Simulation summary

HSE06 predicts that phosphorus incorporated on the sulfur sublattice (P_S) (next to 2 Cu and 1 V) in orthorhombic rubidium copper vanadium sulfide RbCu₂VS₄ (space group Ama2, No. 40) (1 in 16) has a unit cell dimension a of 7.561 Å, a unit-cell parameter b of 18.55 Å, a cell length c of 5.449 Å, an average of the 3 shortest interatomic distances from the doping site of 2.253 Å and a change in cell volume per atom of 0.324 %. PBEsol gives hafnium incorporated on the tungsten sublattice (Hf_W) in tetragonal intermetallic WFePt₂ (space group P4/mmm, No. 123) (1 in 8) a unit cell dimension a of 2.731 Å, a cell length c of 7.717 Å, an average of the 12 shortest interatomic distances from the doping site of 2.793 Å and a change in cell volume per atom of 0.741 %. PBEsol predicts that Ag2CuAlTe4 (space group C2) (remark: doubtful: the differences between the cells may be largely numerical noise or rounding) has a unit cell dimension a of 8.641 Å, a unit-cell parameter b of 12.11 Å and a cell length c of 6.122 Å. PBEsol predicts that hexagonal intermetallic FeCo₅ (space group P-62m, No. 189) has a unit cell dimension a of 4.261 Å, a cell length c of 4.009 Å, a density ρ of 9.232 g/cm³, an average nearest-neighbor distance of 2.452 Å and a closest atom–atom distance of 2.449 Å.